Simulation summary

Compound & Space group & System & lab value & Theory & Remark & Result \\
\hline
germanium diselenide (GeSe₂) & P4₁2₁2, no. 92 & - & GeSe2 (P21/c): band gap = 2.5 eV (crystalline) & PBEsol0 & - & computed min. direct gap 3.076 eV \\
Ga2Te5 & I4/m & - & - & r2SCAN & - & average volume per atom 33 Å³ per atom \\
Fe₂Ga₂S₅ (iron gallium sulfide) & P3̄m1, no. 164 & ε_[112̄0] = +1.2%, uniaxial & - & HSE06 & not the ground state & computed band gap 1.6 eV \\
Ca-Mg-La compound CaMg₃La₂ & P4/mmm, no. 123 & - & - & PBEsol+SOC & doubtful: it includes the strain energy of another functional's geometry & enthalpy of formation -0.1 eV per atom \\
Cd₃Be₂SSe₄ & R3m, no. 160 & - & - & HSE06 & - & enthalpy of formation -0.7 eV per atom \\
Hf₂ZrWN₄ (hafnium zirconium tungsten nitride) & P3m1, no. 156 & - & - & PBEsol & - & bulk resistivity at room temperature 80 μΩ-cm \\
Tl₆Si₅ (thallium silicide) & R3̄c, no. 167 & - & - & HSE06 & - & enthalpy of formation 0.5 eV per atom \\
CsCl-type rhodium aluminide & - & - & - & PET-OMAD-S (machine-learned potential) & - & modulus of rigidity (Hill average) 99.10 GPa; modulus of elasticity (Hill average) 253.3 GPa; elastic modulus C11 299.4 GPa; elastic modulus C12 135.8 GPa; elastic modulus C44 112.7 GPa; VRH Poisson's ratio 0.278 \\
Ba-Mg-Al compound Ba₄MgAl & P4/mmm, no. 123 & - & - & PBEsol & - & density of electronic states g(E) within roughly 0.2 eV on either side of the Fermi level 0.897 states/eV per atom; modulus of rigidity (Hill average) 10.39 GPa; modulus of elasticity (Hill average) 24.96 GPa; elastic modulus C11 28.44 GPa; elastic modulus C12 9.01 GPa; elastic modulus C13 9.01 GPa \\
ordered Hf₀.₅Zr₀.₅TaGe & I4mm, no. 107 & - & - & PBEsol & - & min. optical phonon freq. at Γ (imag. as negative) 99.55 cm^-1 \\
La-Pd-Sn compound LaPdSn & P6₃/mmc, no. 194 & - & - & PBEsol & - & min. optical phonon freq. at Γ (imag. as negative) 26.45 cm^-1 \\
LaZn2InGe & Imm2 & - & - & r2SCAN & - & density of electronic states g(E) within roughly 0.2 eV on either side of the Fermi level 0.369 states/eV per atom; direction-averaged Drude plasma frequency 3.252 eV; product of resistivity and electron mean free path, averaged over directions 28.91 10⁻¹⁶ Ω m² \\
Ir-Pd-Cu-Ga compound IrPdCuGa & F4̄3m, no. 216 & -2% (001) biaxial strain & - & r2SCAN & - & density of electronic states g(E) within roughly 0.2 eV on either side of the Fermi level 0.324 states/eV per atom; mean magnitude of the group velocity on the Fermi surface 6.201 10⁵ m/s; E_strain 5.642 meV/atom; mean in-plane stress (negative in compression) -3.308 GPa \\
Cd₅OSe₄ & I4̄m2, no. 119 & - & - & HSE06 & - & min. optical phonon freq. at Γ (imag. as negative) 32.59 cm^-1 \\
Zr-Cd compound ZrCd₂ & Fddd, no. 70 & - & - & PBEsol & - & average volume per atom 21 Å³ per atom \\
Sc₂TiAlC (scandium titanium aluminum carbide) & P4/mmm, no. 123 & - & - & MACE-MPA-0 (machine-learned potential) & - & bulk elastic modulus 107 GPa \\
ordered CsPbICl₁.₅Br₀.₅ & Amm2, no. 38 & [100]–[001] shear strain: +5.4% & - & PET-OMat-S (machine-learned potential) & without LO-TO splitting & ω_max(Γ) 206 cm^-1 \\
LuCuOS & Cmme & - & - & r2SCAN+D3(BJ) & - & average volume per atom 15 Å³ per atom \\
rocksaline MgMoN₂ & - & ε_[112̄0] = +0.8%, uniaxial & - & r2SCAN & - & mean lateral strain ε_lat -0.154 % \\
ZnGaAlS₂O₂ & C2, no. 5 & +1% (001) biaxial strain & - & rSCAN & - & computed min. direct gap 2.084 eV \\
LiZrPtGa & F-43m & - & - & PBEsol & - & computed band gap 1.4 eV \\
Ag4Si & Im-3m & - & - & HISS & - & average volume per atom 20 Å³ per atom \\
gamma''-NbNi3 & I4/mmm & - & - & HSE06 & - & density of electronic states g(E) within roughly 0.2 eV on either side of the Fermi level 0.275 states/eV per atom; mean magnitude of the group velocity on the Fermi surface 5.997 10⁵ m/s \\
zirconium nickel tin (ZrNiSn) & P6₃mc, no. 186 & - & ZrNiSn (half-Heusler, F-43m): shear modulus = 85 GPa (isotropic polycrystal, printed as c44, RUS), Young's modulus = 241.1 GPa (polycrystal, hot-pressed, nanoindentation) & PBEsol & - & density of electronic states g(E) within roughly 0.2 eV on either side of the Fermi level 0.252 states/eV per atom; modulus of rigidity (Hill average) 72.59 GPa; modulus of elasticity (Hill average) 183.3 GPa; elastic modulus C11 238.6 GPa; elastic modulus C12 109.1 GPa; elastic modulus C13 79.63 GPa \\